Computed values

Compound; Symmetry; Case; Functional; Remark; Result; observed
L10 FeNi; P4/mmm; temperature: 300 K; DFT (r2SCAN); "metallic, and in good metals electrons carry most of the heat; the lattice part leaves out scattering by electrons, so may be too high"; "electronic thermal conductivity by Wiedemann Franz at 300 K (PBEsol) 270 W/(m K); lattice thermal conductivity 39 W/(m K); isotopically pure lattice thermal conductivity 44 W/(m K); lattice thermal conductivity in 100 nm grains 30 W/(m K); lattice thermal diffusivity 11 mm²/s; isochoric heat capacity 3.40 MJ/(m³ K); heat capacity weighted anharmonic linewidth percent of frequency 0.58"; -
Cu3Sn; P63/mmc; temperature: 300 K; DFT (r2SCAN); "metallic, and in good metals electrons carry most of the heat; the lattice part leaves out scattering by electrons, so may be too high"; "electronic thermal conductivity by Wiedemann Franz at 300 K 100 W/(m K); lattice thermal conductivity 1.9 W/(m K); isotopically pure lattice thermal conductivity 1.9 W/(m K); lattice thermal conductivity in 100 nm grains 1.6 W/(m K); lattice thermal diffusivity 0.68 mm²/s; isochoric heat capacity 2.84 MJ/(m³ K); heat capacity weighted anharmonic linewidth percent of frequency 5.7"; Cu3Sn (phase not stated): thermal conductivity 70.4 W/(m K)
Pt2W; Immm; temperature: 300 K; DFT (r2SCAN); "metallic, and in good metals electrons carry most of the heat; the lattice part leaves out scattering by electrons, so may be too high"; "electronic thermal conductivity by Wiedemann Franz at 300 K 45 W/(m K); lattice thermal conductivity (a) 21 W/(m K); lattice thermal conductivity (b) 12 W/(m K); lattice thermal conductivity (c) 10 W/(m K)"; -
Ta2Se; P4/nmm; at 300 K; r²SCAN+rVV10; "metallic, and in good metals electrons carry most of the heat; the lattice part leaves out scattering by electrons, so may be too high"; "electronic thermal conductivity by Wiedemann Franz at 300 K (r2SCAN) 5.2 W/(m K); lattice thermal conductivity 12 W/(m K); isotopically pure lattice thermal conductivity 12 W/(m K); lattice thermal conductivity in 100 nm grains 8.1 W/(m K); lattice thermal diffusivity 5.7 mm²/s; isochoric heat capacity 2.10 MJ/(m³ K); heat capacity weighted anharmonic linewidth percent of frequency 0.60"; -
Nb2GaC MAX phase; P63/mmc; at 300 K; DFT (r2SCAN); "metallic, and in good metals electrons carry most of the heat; the lattice part leaves out scattering by electrons, so may be too high"; "electronic thermal conductivity by Wiedemann Franz at 300 K 31 W/(m K); lattice thermal conductivity 16 W/(m K); isotopically pure lattice thermal conductivity 17 W/(m K); lattice thermal conductivity in 100 nm grains 9.3 W/(m K); lattice thermal diffusivity 6.9 mm²/s; isochoric heat capacity 2.37 MJ/(m³ K); heat capacity weighted anharmonic linewidth percent of frequency 0.72"; -
Ge3Nb5; I4/mcm; temperature: 300 K; DFT (r2SCAN); "metallic, and in good metals electrons carry most of the heat; the lattice part leaves out scattering by electrons, so may be too high"; "electronic thermal conductivity by Wiedemann Franz at 300 K 21 W/(m K); lattice thermal conductivity 9.3 W/(m K); isotopically pure lattice thermal conductivity 9.6 W/(m K); lattice thermal conductivity in 100 nm grains 6.4 W/(m K); lattice thermal diffusivity 4.0 mm²/s; isochoric heat capacity 2.32 MJ/(m³ K); heat capacity weighted anharmonic linewidth percent of frequency 0.46"; -
In3Rh; P42/mnm; temperature: 300 K; DFT (r2SCAN); "metallic, and in good metals electrons carry most of the heat; the lattice part leaves out scattering by electrons, so may be too high"; "electronic thermal conductivity by Wiedemann Franz at 300 K 10 W/(m K); lattice thermal conductivity (a) 1.2 W/(m K); lattice thermal conductivity (b) 1.2 W/(m K); lattice thermal conductivity (c) 0.85 W/(m K)"; -
B11 AuTi; P4/nmm; temperature: 300 K; DFT (r2SCAN); "metallic, and in good metals electrons carry most of the heat; the lattice part leaves out scattering by electrons, so may be too high"; "electronic thermal conductivity by Wiedemann Franz at 300 K 46 W/(m K); lattice thermal conductivity (a) 12 W/(m K); lattice thermal conductivity (b) 12 W/(m K); lattice thermal conductivity (c) 9.3 W/(m K)"; -